Computed values

We ran transition-state theory on ωB97M-V//r2SCAN+rVV10 on the reaction Ru(tmm)(CO)3 → Ru(tmm)(CO)2* + CO (Ru(tmm)(CO)3 = tricarbonyl(trimethylenemethane)ruthenium) at a full inhibitor layer of ethanol (bound by EtOH + OH* → C2H5O* + H2O; 4.5 per nm²) on hydroxylated (-111) surface of monoclinic ZrO2, with 4.5 bridging OH groups per nm² (1.33 nm² surface unit cell, gas-phase pressure of 10 Pa) (remark: not checked against measurements; a higher saddle may lie on the way; from a constrained structure, not a true saddle; the constraint may raise the top; with estimated vibrations) and found that its log10 of the surface reaction rate constant relative to the adsorbed state, k in s⁻¹, T = 250 °C is -17.5.